Calculated properties

| Compound | Space group | Theory | Remark | Magnetic moment [μ_B/atom] |
|---|---|---|---|---|
| Sr3Hg2In9 | Immm | r2SCAN | - | 0.0 |
| Ti₂SnO₆ | P3̄1m, #162 | HSE06 | - | 0.0 |
| CaGd4O7 | P-1 | r2SCAN | the magnetic order is undecided | 0.3 |
| HfGeTe₃ | Pnma, #62 | r2SCAN+D4 | - | 0.0 |
| Zr₃TiN₄ | Pm3̄m, #221 | r2SCAN | the magnetic order is undecided | 0.0 |
| Sc₉Sn₃N₂ | P3̄m1, #164 | r2SCAN | the magnetic order is undecided | 0.3 |
| Zr₄GeC₃ | P6₃/mmc, #194 | r2SCAN | - | 0.0 |
| Cu2TiTe3 | C2/m | PBEsol | - | 0.0 |
| YNi4In6 | P-6m2 | r2SCAN | - | 0.0 |
| LiTiPd₆ | P4/mmm, #123 | r2SCAN | - | 0.0 |
| Ti4N | Cmmm | r2SCAN | - | 0.0 |
| Na2Sr2Cd15 | R-3m | r2SCAN | - | 0.0 |